ordered Ge0.5Si2.5N4 (I-4); GGA-PBEsol; computed band gap 3.4 eV
B2 cobalt aluminide (Pm-3m); MACE-MPA-0 (machine-learned potential); shear modulus (Hill average) 116.0 GPa; Young's modulus (Hill average) 289.1 GPa; elastic constant C11 307.1 GPa; elastic constant C12 130.8 GPa; elastic constant C44 139.5 GPa; Poisson's ratio (Hill average) 0.246; vs expt.: Young's modulus = 300 GPa (B2, 250 K)
Nb2Cr2C3Si (P3m1); PET-OMat-S (machine-learned potential); elastic constant C44 137.1 GPa; Poisson's ratio (Hill average) 0.274; longitudinal speed of sound in a polycrystal 7.410 km/s; transverse speed of sound in a polycrystal 4.133 km/s; elastic Debye temperature 611.0 K
ordered AlAs0.5Sb0.5 (P3m1); PBE+D3; hole mass (harmonic mean over directions) 0.235 m_e
GeSe, sheet, -1% biaxial strain in its plane; GGA-PBE; mean distance to the nearest neighbour 2.552 Å; height between the outermost atoms 1.461 Å; shortest distance from Ge to its first shell of neighbours 2.552 Å; longest distance from Ge to its first shell of neighbours 2.552 Å
Sc2Ta2Al3GaSi4 (C2), -2% biaxial strain in the (001) plane; GGA-PBE; density of states within about 0.4 eV of the Fermi level 0.649 states/eV per atom; energy relative to the unstrained cell 11.09 meV/atom; mean in-plane stress, positive in tension -5.522 GPa
Sn2TiS6, nanosheet, +1.5% biaxial strain in its plane; HSE03; electron affinity 5.7 eV
Pb5CdO6, nanosheet, +0.5% uniaxial strain in its plane, at right angles to a shortest lattice vector; GGA-PBEsol; lattice constant a 4.242 Å; lattice constant b 11.54 Å; mean distance to the nearest neighbour 2.250 Å; height between the outermost atoms 2.494 Å; shortest distance from Pb to its first shell of neighbours 2.274 Å; longest distance from Pb to its first shell of neighbours 2.370 Å
SnCaGe2 (P4/mmm); PET-OMAD-S (machine-learned potential); elastic constant C44 32.32 GPa; Poisson's ratio (Hill average) 0.319; longitudinal speed of sound in a polycrystal 3.870 km/s; transverse speed of sound in a polycrystal 1.995 km/s; elastic Debye temperature 238.9 K
1T-titanium ditelluride (P-3m1); GGA-PBEsol; density of states within about 0.2 eV of the Fermi level 0.479 states/eV per atom; mean Fermi velocity 4.593 10⁵ m/s
SrFeCo4O7 (Cmc21); r²SCAN; net moment 0.3 μB/atom
Sn2Ag3Ni3 (Pmm2); r²SCAN; density of states within about 0.2 eV of the Fermi level 0.553 states/eV per atom